Calculated properties

Compound & Theory & Remark & Enthalpy change of the reaction at 298 K [kJ/mol] \\
\hline
the gas-phase ligand exchange MoBr4 + AlCl3 → MoBr3Cl + AlBrCl2 & CCSD(T)//ωB97X-D3(BJ) & not checked against measurements & 11.4 \\